GGA-PBEsol gives rhombohedral Nb2AlC in R-3m, #166 a ρ_0 × λ (∥ c) of 13.21 10⁻¹⁶ Ω m².
optB88-vdW predicts that hexagonal HfMoCN in P-6, #174 has an average DOS within approximately ±0.4 eV of the Fermi level of 0.448 states/eV per atom.
GGA-PBEsol gives tetragonal RbCdP in P4/nmm, #129 a θ_D from the mean sound velocity of 211.5 K.
r²SCAN predicts that orthorhombic ordered K0.75Na0.25Cl in Cmmm, #65 (remark: without LO-TO splitting) has a highest Γ-point phonon frequency of 182 cm⁻¹.